DFT results

- Sr$_{2}$HfZrO$_{6}$ (space group Pm): r²SCAN mean bond length between the Hf site and its 5 nearest neighbours 2.041 Å